Calculated properties

Ta4Ru2NiAl9 (P4mm)
functional: PBEsol
V/N: 15.0 Å^3/atom

TaMn4Au (F-43m)
functional: PBEsol+DMFT
largest persistent d-electron local moment in the paramagnet: 0.865 μB
maximum instantaneous local moment of a d shell: 2.178 μB
quasiparticle mass enhancement: 2.015